Calculated properties

Bi2PbTe4, two-dimensional structure, two monolayers in the same orientation, tellurium above tellurium; rev-vdW-DF2; ionization potential (IP): 5.4 eV
CuI, two-dimensional structure, two monolayers in the same orientation, iodine above iodine; revPBE+D3(BJ); ionization potential (IP): 4.6 eV
PtSSe, sheet, two layers, parallel, S over Se; RPBE (remark: doubtful); ionization potential (IP): 4.9 eV
AsBrCd2, two-dimensional structure; r²SCAN (remark: doubtful); ionization potential (IP): 4.5 eV
Se2W, two-dimensional structure, two monolayers in the same orientation, selenium above selenium; LDA; ionization potential (IP): 5.3 eV
SbBiSeTe2, sheet; HSE06 (remark: doubtful); ionization potential (IP): 5.4 eV
BN, two-dimensional structure, two monolayers in the same orientation, nitrogen above nitrogen; HSE06 (remark: doubtful: the step to a band edge, which was taken from another method's bands, may not hold here); ionization potential (IP): 6.4 eV
SnZnSe2, sheet, two layers, parallel, Se over Zn; PBE+D3 (remark: doubtful); ionization potential (IP): 6.2 eV
HfSe2, two-dimensional structure, 180°-twisted bilayer, Se-on-Hf stacking; PBE+D3(BJ); ionization potential (IP): 6.1 eV
InSe, two-dimensional structure, bilayer, parallel stacking, Se above a hollow site; PBE+D4; ionization potential (IP): 5.6 eV
C2NbSb, two-dimensional structure, 180°-twisted bilayer, Sb-on-Sb stacking; LDA (remark: doubtful); ionization potential (IP): 5.9 eV
Bi2S3, two-dimensional structure, 180°-twisted bilayer, S-on-S stacking; LDA; ionization potential (IP): 6.4 eV
SeTeW, two-dimensional structure, 180°-twisted bilayer, Te-on-Se stacking; HSE06@PBE (remark: doubtful); ionization potential (IP): 5.4 eV
ClCrP, two-dimensional structure, 180°-twisted bilayer, P-on-P stacking; rev-vdW-DF2 (remark: doubtful); ionization potential (IP): 6.4 eV
Ga2SSe, two-dimensional structure; PBE+D3(BJ) (remark: doubtful); ionization potential (IP): 6.2 eV
MoTe2, two-dimensional structure, two monolayers stacked with a 180° twist, tellurium over hollow sites; HSE06@PBE (remark: doubtful: the step to a band edge, which was taken from another method's bands, may not hold here); ionization potential (IP): 4.9 eV